Al4AsSb3 (P3m1) by HSE → theoretical smallest direct gap 0.871 eV
Sr3Ag2Cu2P4 (P-3m1) by r²SCAN → bulk modulus 67 GPa
Li2LaS3 (P-3m1) by r2SCAN+SOC → density of states within about 0.2 eV of the Fermi level 0.760 states/eV per atom
Ba3In2O6 (I4/mmm), +2% biaxial (110) strain at constant perpendicular cell length by HSE → theoretical smallest direct gap 2.674 eV